1. the gas-phase ion-pair formation e⁻ + SiHFClI → SiHClI⁺ + F⁻ + e⁻: r²SCAN-D4//ωB97X-D3(BJ) (remark: not checked against measurements) thermochemical threshold Eth(0 K) 10.70 eV
2. gas-phase ion-pair formation e⁻ + In(OiPr)3 → In(OiPr)2⁻ + OiPr⁺ (rearranged) + e⁻: ωB97M-V//ωB97X-D3(BJ) (remark: not checked against measurements) thermochemical threshold Eth(0 K) 6.06 eV
3. dissociative electron ionisation of an isolated V(SH)2 molecule into V(SH)⁺, neutral SH and 2 outgoing electrons: PBE0-D3(BJ)//ωB97X-D3(BJ) (remark: not checked against measurements) thermochemical threshold Eth(0 K) 10.41 eV
4. gas-phase ion-pair formation e⁻ + SiMe(OH) → Si(OH)⁺ + CH3⁻ + e⁻: CCSD(T)//ωB97X-D3(BJ) (remark: not checked against measurements) thermochemical threshold Eth(0 K) 9.73 eV